Computed values

We ran PBEsol on the (11-20) surface of CdHgSSe in R3m (6.4 Å film) and found that its IP is 5.57 eV.
We ran PBEsol on the (11-20) surface of beta-NaS in P63/mmc (11.1 Å film) and found that its IP is 4.10 eV.
When the (11-20) ordered In0.5Al0.5Sb surface in P3m1, no. 156 (4.5 Å thick layer) is calculated with PBE, the IP is 5.19 eV.
We ran PBEsol on the (11-20) PbSnSeTe surface in R3m, no. 160 (6.6 Å thick layer) and found that its IP is 4.43 eV.